First-principles data

Crystal; Symmetry; Theory; Remark; Density of states N(E) averaged over approximately E_F ± 0.4 eV [states/eV per atom]; Spin polarization ratio near the Fermi energy [%]; Maximum site-projected spin moment [Bohr magnetons]
Al7CoTi4; Pmmm; r²SCAN; not the ground state; 0.520; -9.56; 1.689